compound	symmetry	theory	mean electron effective mass [m_e]
C₂₀H₁₂FeN₈Pt	P1̄	r2SCAN+rVV10	24.00